Calculated properties

smithite (AgAsS2) (space group C2/c, No. 15), (101) slab
functional: r2SCAN meta-GGA
surface formation energy: 0.19 J m⁻²

Al3Cu7Pr2 (space group P2/m, No. 10), (10-1) slab
functional: r2SCAN meta-GGA
surface formation energy: 1.38 J m⁻²

As3In4Te (space group I-42m, No. 121), (103) slab
functional: r²SCAN+rVV10
surface formation energy: 0.57 J m⁻²

B2O9S2 (space group C2, No. 5), (001) slab
functional: r²SCAN+rVV10
surface formation energy: 0.12 J m⁻²

OZr3 (space group R-3c, No. 167), (11-26) slab
functional: r2SCAN meta-GGA
surface formation energy: 2.01 J m⁻²

CuLa2Ni4Sb3 (space group P-4m2, No. 115), (112) slab, spin polarisation off
functional: r2SCAN meta-GGA
surface formation energy: 1.09 J m⁻²

Mn8Rh (space group I4/mmm, No. 139), (301) slab
functional: r2SCAN meta-GGA
surface formation energy: 1.72 J m⁻²

BFeMn (space group C2/m, No. 12), (100) slab
functional: r2SCAN meta-GGA
surface formation energy: 2.31 J m⁻²